compound & space group & method & magnetic moment [Bohr magnetons per atom] \\
\hline
ordered Cs1.5Na0.5HfO3 & Ima2 & r²SCAN & 0.00 \\